DFT results

tetragonal BGaP$_2$ in P$\bar{4}$m2; PBEsol; ρ$_{calc}$: 3.825 g/cm3; mean distance to the closest neighbouring atom: 2.103 angstrom; a-axis lattice constant: 3.472 angstrom; unit-cell parameter c: 5.132 angstrom; average distance from the B site to its 4 nearest neighbors: 2.041 angstrom
GeS$_4$Sb$_2$, isolated sheet; SevenNet-0 (machine-learned potential) (remark: without LO-TO splitting); ω$_{max}$(Γ): 281 cm-1
rhombohedral CoGe$_2$Si$_2$Ta in R3m; PW91; V/N: 16.0 Å³ per atom
trigonal Cd$_2$MgTe$_3$ in P3m1, biaxial ε$_∥$ = +2%, (0001) plane; GW (G₀W₀@LDA); calculated bandgap: 1.60 eV
orthorhombic BaO$_6$PbZr$_2$ in Cmcm; r2SCAN; directional harmonic mean hole mass ⟨1/m$_h$*⟩⁻¹: 0.786 m₀
TmDyFe8C2 in P6/mmm; PBE; V/N: 12.4 Å³ per atom
tetragonal BiGa$_3$P$_2$ in I$\bar{4}$m2; PET-OMAD-S (machine-learned potential); lowest optical phonon frequency at Γ (imaginary shown as negative): 54.28 cm-1
CsNaHI in P4mm; PBE; lowest optical phonon frequency at Γ (imaginary shown as negative): 29.30 cm-1; average high-frequency dielectric constant: 2.825; directionally averaged long-wavelength refractive index: 1.681; birefringence (n$_e$ − n$_o$): -0.047
triclinic CdMgO$_4$Zn$_2$ in P1, P1 site ordering, fraction of unlike pairs = 60%; PBE; relative energy vs. Cm ordering: -10.69 meV atom⁻¹
hexagonal C$_3$PbSi$_2$ in P6$_3$mc; HSE06@PBE; calculated bandgap: 1.25 eV
orthorhombic Mg$_2$O$_3$Zn in Immm, biaxial ε$_∥$ = -1.6%, (010) plane; PBEsol; maximum distance from Zn to its first-shell neighbors: 2.143 angstrom; ε$_⊥$ (normal to the (010) plane): 1.338 %
hexagonal Fe$_4$Sb$_2$Zr$_3$ in P$\bar{6}$2m, +4.5% [11$\bar{2}$0] uniaxial strain; PBEsol; a-axis lattice constant: 6.585 angstrom; unit-cell parameter c: 3.875 angstrom; ρ$_{calc}$: 8.231 g/cm3; mean distance to the closest neighbouring atom: 2.475 angstrom; shortest Fe–neighbor distance in the first coordination shell: 2.385 angstrom; maximum distance from Fe to its first-shell neighbors: 2.930 angstrom
rhombohedral InN$_4$ScY$_2$ in R3m; SevenNet-l3i5 (machine-learned potential); lowest optical phonon frequency at Γ (imaginary shown as negative): 90.44 cm-1
hexagonal GeTe in P6$_3$/mmc; r2SCAN; relative energy (rocksalt phase = 0): 62.64 meV atom⁻¹
rhombohedral Bi$_2$KNaO$_6$ in R3; SevenNet-0 (machine-learned potential); formation energy per atom: -1.21 eV atom⁻¹
cubic O$_6$Sr$_2$TiZr in Fm$\bar{3}$m, keeping the Ba$_2$ZrTiO$_6$ lattice; PBE; calculated min. direct gap: 2.274 eV